SiCl₄ on H-terminated diamond(100)-(2×1), one H per dimer atom, adsorbed as the whole molecule, 0.99 per square nanometre
functional: r2SCAN+rVV10
d_min(Cl_ads···H_surf), nonbonded: 2.92 Å
largest change in Si–Cl bond distance upon adsorption: 0.002 Å